DFT results

compound & symmetry & method & calculated energy band gap [eV] \\
\hline
PtAl$_3$ & P6$_3$/mmc, no. 194 & r²SCAN & 0.0 \\